DFT results

amorphous In-Ga-Zn-O (In:Ga:Zn = 1:4:1), Ga atom (neighbours O at 1.92, 1.94, 1.97, 2.00, 2.03 and 2.26 Å; nearest metal Ga at 2.74 Å), defect-free quenched configuration #8 by r2SCAN ΔSCF (remark: not checked against measurements; a learned potential made the glass) -> Ga 2p core-level binding energy shift relative to the Ga average in the defect-free film -0.10 eV
CuAu-type In₀.₅Ga₀.₅As, nearest-neighbor V_{As}–Si_{Ga} pair, In and Ga in alternate (001) planes (the real alloy is mostly random), charge 0, Cs symmetry, local vibrational mode: the 3rd highest of 3 by RPBE at r2SCAN's lattice (remark: may lie within the host's longitudinal optical band) -> harmonic vibrational frequency (64-site supercell, single k-point) 280 1/cm
HCN* → CH* + N* on Si-terminated tetragonal WSi₂(112) with 12.1 N/nm² preadsorbed, 1.24 nm² surface supercell by rev-vdW-DF2 (remark: this method missed its lab check on clean surfaces' barriers; the surface itself rearranges; the layer rearranges into a higher form than its reference, and a lower one may exist; the layer has a lower arrangement that the search missed; the barrier may be too high, as the path starts above the reactants' lowest state; the saddle has no imaginary mode on a rigid slab; counts from the reactant's rearranged layer; the top may be too high, as its layer is in a higher form than the reactant's; may include a further rebuilding of the surface; a lower path, on which other bonds change too, may exist; the barrier may be too low, as DFT didn't follow the whole path) -> reverse reaction barrier with respect to separately adsorbed products 2.24 eV
ordered Hf₀.₅Zr₀.₅O₂ (No. 7), nearest-neighbor F_{O}–F_{O} pair, polar orthorhombic phase, Hf and Zr in alternate (001) planes, charge -1, spin 1/2, on the O site with 1 Hf and 2 Zr at a mean 2.11 Å and the O site with 1 Hf and 2 Zr at a mean 2.11 Å, about C1 symmetry, nucleus: Hf with 7 O at 2.04 to 2.26 Å, 5.79 Å from the atom with the most spin by hybrid DFT (HSE06) (remark: this charge is never the stable one) -> spin density integrated over the atom's Voronoi cell 0.006 electrons, integrated d spin density inside the atomic PAW sphere 0.005 electrons
amorphous In-Zn oxide (In:Zn = 1:5), O atom (bonded to 4 Zn; 3.14 Å from the defect) at an O vacancy (charge +2; the missing O was bonded to 2 In and 2 Zn; nearest metals In at 2.4 Å, In at 2.5 Å, Zn at 2.6 Å, Zn at 2.6 Å and Zn at 3.4 Å) by DFT (r2SCAN) (remark: such values missed their lab check; a learned potential made the glass) -> nuclear quadrupole coupling constant C_Q of ¹⁷O -2.34 MHz, η (EFG) 0.56
amorphous Ga-Zn oxide (Ga:Zn = 5:1), O atom (neighbours Ga at 1.80 Å (which has 3 O), Ga at 1.91 Å (5 O), Ga at 1.95 Å (5 O); 3.27 Å from the defect) at an O vacancy holding one H (charge 0; as H on metal; the missing O was bonded to 2 Ga and 1 Zn; nearest metals Ga at 1.6 Å, Ga at 1.9 Å, Zn at 2.3 Å, Ga at 3.0 Å and Ga at 3.3 Å) by DFT (r2SCAN) (remark: not checked against measurements; a learned potential made the glass; this form is never the stable one in HSE06) -> ¹⁷O isotropic hyperfine coupling constant -43.3 MHz, principal ¹⁷O hyperfine coupling constant of smallest magnitude -32.7 MHz, principal value of A(¹⁷O) with the second-largest magnitude -33.2 MHz, principal value of A(¹⁷O) with the largest magnitude -64.2 MHz
Zn4SeS3 (P-43m), P on Se's site, an ordered alloy, with the pure elements as reservoirs by hybrid DFT (HSE06) (remark: not checked against measurements) -> defect formation enthalpy with the Fermi energy at midgap 1.74 eV, stable charge state q at midgap EF -1 e, formation energy (charge +1, Fermi level at VBM) 2.14 eV, formation energy (charge 0, Fermi level at VBM) 2.57 eV, formation energy (charge -1, Fermi level at VBM) 3.26 eV
a-InGaZnO₄ terminated by OH at an areal density of 6.9 nm⁻², band of the Ga-O stretch of OH bonded to Ga (mixed with the bend of OH bonded to two Zn; the lower in wavenumber of 2 such; one mode per cell) at the reacting site before the step O-HfCl3* + H2O → O-HfCl2(OH)* + HCl (earlier: HfCl4 binds at O-H and loses Cl as HCl), 1.2 nm² supercell by r2SCAN+rVV10 (remark: not checked against measurements; one small patch, and a learned potential made the glass; other bonds also changed, which the equation doesn't show) -> IR intensity per cell from the dynamic dipole normal to the surface 24 km/mol
reaction of the SiGe model cluster Ge(SiH₃)₃-SiH₃ with HF₂⁻ and NH₄⁺ in water that breaks the Ge–Si bond, 3 extra explicit H2O, [preassociated etchant] = 1 M, direct route, no adduct by PBE0-D3(BJ)/SMD//B3LYP-D4 (remark: this method missed its lab check; the change with temperature is unreliable; ωB97M-V's barriers for Ge and SiGe are far above those from measured etch rates) -> lg(k/s⁻¹) per bond from Eyring theory at 80 °C and c(preassociated etchant) = 1 mol/L -16.8
fluorinated (101̄0) facet of wurtzite-phase ZnO carrying 11.9 F per square nanometre, ligand transfer F* + SnCl2 → Cl* + SnFCl, which hands Cl to a top Zn atom (originally bonded to 4 F and 1 O), surface unit cell of 1.34 nm² by RPBE//r2SCAN+rVV10 (remark: not checked against measurements; the surface is metastable, as it has a lower form) -> reactant adsorption energy before reaction (negative means binding) 0.09 eV, net reaction energy including product desorption, relative to the separated reactants -0.14 eV, reaction energy before product desorption, relative to the separated reactants -0.35 eV, desorption energy of the volatile product 0.21 eV
the reaction HCOOH* → HCO* + OH* on Rh(111) precovered with 1.3 acac per nm², 1.57 nm² cell, acac: acetylacetonate by r2SCAN+rVV10//rev-vdW-DF2 (remark: the same calculation in rev-vdW-DF2 missed its lab check on clean surfaces' barriers; the barrier may be too high, as the path starts above the reactants' lowest state; the slab's lower magnetic state isn't used) -> intrinsic activation energy of the surface step, from the adsorbed reactant 0.55 eV, reverse reaction barrier with respect to separately adsorbed products 0.77 eV
the gas-phase protolysis Ta(CH3O)2(CH3)Cl2 + CH3OH → Ta(CH3O)3Cl2 + CH4 by ωB97M-V//ωB97X-D3(BJ) -> κ_Eck at 100 °C for the highest-lying TS 1.6, κ_Eck at 200 °C for the highest-lying TS 1.3, κ_Eck at 300 °C for the highest-lying TS 1.2, κ_Eck at 400 °C for the highest-lying TS 1.1
O vacancy with added NH near the interface of amorphous Al₂O₃ on amorphous In₃GaZn₂O₈, a-In₃GaZn₂O₈ side of interface 1, d = 0.4 Å by HISS (remark: one site in one model; a metastable level in HSE06; the passivant doesn't stay bonded at the defect; includes a wider rearrangement of the stack; an unsure charge correction; its depth differs with its charge; the same calculation in HSE06 missed its lab check) -> E(+6/+5) − EV, with EV of amorphous In₃GaZn₂O₈ 2.17 eV, E(+5/+4) − EV, with EV of amorphous In₃GaZn₂O₈ 1.60 eV
wurtzite GaN, Be_{Ga} defect, charge -1, C3v symmetry, atom: the defect's Be, with 4 N as neighbours by DFT (r2SCAN) -> largest eigenvalue of the on-site force-constant matrix (all other atoms held fixed) 9.74 eV/Å², middle eigenvalue of the on-site force-constant matrix with all other atoms held fixed 9.59 eV/Å², on-site IFC (softest axis, other atoms fixed) 9.36 eV/Å²
cubic yttria (Ia-3, cubic), Mn dopant on an Y site, on the Y site with 6 O neighbours at a mean 2.28 Å, net spin 4 μB at charge 0 and 5 μB at charge -1 by DD-r2SCAN + one-dimensional multiphonon theory with HSE06 coupling (remark: other routes probably dominate; depends on where the coupling is taken; such values missed their lab check badly, and real capture can be far faster) -> electron capture cross section by direct multiphonon emission at 300 K for the defect in charge state 0 2e-22 cm²
OH-terminated α-Al₂O₃(0001) with 15.3 bridging OH nm⁻², band of the antisymmetric C-H stretch of CH3 bonded to Si (6 modes per cell) at the reacting site before the step O-SiMe3* + Al2Me6 → O-Al2Me5* + SiMe4 (earlier: SiMe3(NMe2) binds at O-H and loses NMe2 as HNMe2), 1.4 nm² supercell by DFT-PBEsol (remark: not checked against measurements; rough, from few k-points) -> infrared intensity per cell, sum of the two in-plane polarizations 54 km/mol
Mo (Im-3m), cleavage through a sheet of interstitial B in the (100) plane, 2.52 B per nm² or 1 per 4 primitive cells of the plane, neutral cell, cut between atomic planes 1.58 Å apart by PBEsol on rescaled r2SCAN geometries (remark: not checked against measurements; may be of another magnetic state) -> rigid ΔW_sep per B atom (doped minus pure crystal) -1.55 eV, ideal cleavage strength (rigid separation, estimated at the opening where the r2SCAN stress peaks) 40.3 GPa, relative change in peak traction compared with the pure crystal, estimated at the r2SCAN peak opening -4.4 %
B on C's site with added H near the interface of SiO2 on 4H-SiC(11-20), 2.2 Å into the 4H-SiC from interface 1 by HISS (remark: one site in one model; not checked against measurements) -> binding energy of H relative to a free H atom (positive if bound), charge state -1 before and after binding 1.02 eV, H binding energy relative to the gas-phase atom (positive when bound, EF midway between the VBM and CBM of 4H-SiC) 2.72 eV, energy released on binding a free H atom with the Fermi level at the bottom of the 4H-SiC conduction band 1.02 eV
amorphous In-Ga-Zn-O (In:Ga:Zn = 1:3:2), Ga atom (bonded to 4 O; 3.80 Å from the defect) at an O vacancy holding one H (charge -1; as H on metal; the missing O was bonded to 2 Ga and 1 Zn; nearest metals Ga at 1.5 Å, Ga at 1.6 Å, Zn at 2.0 Å, Ga at 3.5 Å and Zn at 3.5 Å) by LAK on r2SCAN geometries (remark: such values missed their lab check; a learned potential made the glass; metals trap two of the electrons, and in HSE06 such forms are almost never as stable as charge +1) -> ⁷¹Ga C_Q -14.7 MHz
Hf_Mo defect near the amorphous HfO₂/1L MoS₂ interface, monolayer MoS₂ side of interface 2, 3.0 Å in, site with 6 S neighbours by r2SCAN+rVV10 (remark: one site in one model; a broken-symmetry spin state) -> CTL (+1/0) referenced to the VBM of single-layer MoS₂ 0.00 eV, CTL (0/-1) referenced to the VBM of single-layer MoS₂ 0.49 eV
O vacancy in amorphous In2O3 (in cells of 150 atoms) by hybrid DFT (HSE06) (remark: a learned potential made the glass; not checked against measurements) -> site-to-site standard deviation of the minimum single-hop vacancy migration barrier, q = +2 0.32 eV
F on N's site with added H near the interface of Si3N4 on the polar faces of GaN, distance from interface 1 6.1 Å, within GaN, (0001) Ga-face in contact with Si₃N₄ by HISS (remark: one site in one model; not checked against measurements) -> passivation energy ΔE_pass w.r.t. molecular H₂ at EF − E_VBM = Eg/2 in GaN (< 0 if exothermic) 0.77 eV
a-InZnO (In:Zn = 1:2), O atom (bonded to 2 In and 2 Zn; 3.92 Å from the defect) at interstitial H (charge +1; as a hydroxyl; nearest metals Zn at 2.2 Å, Zn at 2.5 Å, In at 2.6 Å, In at 2.6 Å and In at 2.8 Å) by DFT (r2SCAN) (remark: such values missed their lab check; a learned potential made the glass) -> nuclear quadrupole coupling constant C_Q of ¹⁷O 2.03 MHz, η (EFG) 0.86
In_6 on clean Ge(100)-p(2×2) with buckled dimers, without surface reaction by rev-vdW-DF2 (remark: the same calculation in r2SCAN+rVV10 missed its lab check; the flat form isn't level) -> flat-lying to heaped or upright conversion energy 0.67 eV
TaN (No. 187), Br interstitial migration, parallel to [001], the direction of highest diffusivity, in Br₂ gas at 1 bar, treated as a dilute solid solution with no compound phases, at equilibrium Br replaces one N and pushes it off its site by r2SCAN + harmonic transition-state theory (remark: not checked against measurements; the small cell strains the interstitial, raising its energy; the small cell strains the saddle, raising its energy; a lower path may have been missed; reaching this path from the most stable site may cost more) -> log₁₀ of the permeability Φ (atoms m⁻¹ s⁻¹) at 100 °C -215.3, log₁₀ of the permeability Φ (atoms m⁻¹ s⁻¹) at 400 °C -111.6, log₁₀ of the permeability Φ (atoms m⁻¹ s⁻¹) at 800 °C -63.6
amorphous In-Zn oxide (In:Zn = 2:1), O atom (bonded to 3 In and 1 Zn; 2.83 Å from the defect) at interstitial H (charge -1; as H on metal; nearest metals In at 1.9 Å, In at 2.0 Å, Zn at 2.5 Å, Zn at 2.8 Å and In at 3.0 Å) by DFT (r2SCAN) (remark: such values missed their lab check; a learned potential made the glass; usually not the lowest form at this charge) -> nuclear quadrupole coupling constant C_Q of ¹⁷O -1.11 MHz, η (EFG) 0.84
monoclinic HfO₂ (No. 14), nearest-neighbor N_{O}–Ba_{Hf} pair, defect charge +2, S = 1/2, O position (3 × Hf, d_avg = 2.08 Å), ~C1 point symmetry by DD-PBE0 on HSE06 geometries -> total spin-up minus spin-down population of the Ba atoms 0.00 electrons, total spin-up minus spin-down population of the Hf atoms 0.03 electrons, total spin-up minus spin-down population of the N atoms 0.62 electrons, total spin-up minus spin-down population of the O atoms 0.35 electrons
a-GaZnO (Ga:Zn = 2:1), O atom (of a hydroxyl; neighbours Ga at 1.93 Å (which has 5 O), Zn at 2.18 Å (5 O), Zn at 2.24 Å (5 O); H at 0.971 Å; 0.97 Å from the defect) at interstitial H (charge +1; as a hydroxyl; nearest metals Ga at 2.3 Å, Zn at 2.6 Å, Zn at 2.6 Å, Ga at 3.0 Å and Zn at 3.3 Å) by HSE06 ΔSCF on r2SCAN geometries (remark: a learned potential made the glass; without the cell's charged background, about 0.2 eV higher per unit of positive charge) -> O 1s core-level binding energy shift relative to the O average in the defect-free film 1.68 eV
gaseous PtMe2(PMe3), name: dimethyl(trimethylphosphine)platinum by ωB97X-D3(BJ) -> Hirshfeld atomic charge of Pt 0.15 e, least positive Hirshfeld charge on one methyl ligand -0.26 e, most positive Hirshfeld partial charge among the CH3 ligands -0.09 e, trimethylphosphine ligand Hirshfeld charge 0.20 e
reaction Pt(CH3)2(CO)2* → Pt(CH3)(CO)2* + CH3* on Si-terminated PtSi(011) (axes b < a < c) precovered with 3.8 CH3 per nm², 1.58 nm² surface supercell by optB88-vdW//rev-vdW-DF2 (remark: the same calculation in rev-vdW-DF2 missed its lab check on clean surfaces' barriers) -> intrinsic activation energy of the surface step, from the adsorbed reactant 0.40 eV, transition-state energy relative to the gas-phase reactant -0.99 eV, ΔEa,app (covered − clean), with gas-phase reference states 0.09 eV
cubic ZnS, nearest-neighbor Na_{Zn}–Al_{Zn} pair, charge 0, atom: Al with 4 S at 2.22 to 2.29 Å, part of the defect by r2SCAN ΔSCF (remark: such values missed their lab check, which had only other elements) -> Al 2p binding energy minus that of aluminum substituting for zinc in charge state +1 -0.46 eV, initial-state term of ΔEB(Al 2p) (reference: Al on the Zn site, defect charge +1) -0.48 eV, final-state screening term in ΔEB(Al 2p) relative to Al_Zn(q = +1) 0.02 eV
tetragonal perovskite BaTiO₃, Si_{O} defect, substitutional site 1b, coordination number 2 with Ti ligands, mean bond length at the site 2.05 Å by r2SCAN with HSE06 band edges (remark: the perfect host is probably unstable at 0 K; a lower state may be missing; a charge may not be stable; a further charge may be stable) -> maximum stable charge state, q_max 6 e